r2SCAN+rVV10 gives one CO2 molecule in a-C:H (36 at.% H, C96H54) (TS for passage through one cell's bottleneck, a ring of 24 C, centre 2.03 Å from the closest atom of the undisturbed matrix, closest approach of guest O to host H 1.91 Å) (remark: the glass is a bond-switching model; for the intact gas, which may also react with the glass) a harmonic wavenumber of the guest with the glass held still (highest mode) of 2410 cm-1, a harmonic wavenumber of the guest with the glass held still (2nd highest mode) of 1350 cm-1, a harmonic wavenumber of the guest with the glass held still (3rd highest mode) of 610 cm-1, a harmonic wavenumber of the guest with the glass held still (4th highest mode) of 530 cm-1, a harmonic wavenumber of the guest with the glass held still (5th highest mode) of 350 cm-1 and a harmonic wavenumber of the guest with the glass held still (6th highest mode) of 200 cm-1.
r2SCAN+rVV10 on rescaled rev-vdW-DF2 geometries gives the P_Pd defect 2.3 Å below the Pd(111) surface (P does not stay on-site when relaxed) (remark: the same calculation in rev-vdW-DF2 missed its lab check on pure metals) a substitution energy (P taken from gaseous PH3 minus 3/2 H2, Pd returned to solid Pd) of -1.53 eV and a segregation energy (from the like site 4.5 Å deep, negative if this site is favored) of -0.33 eV.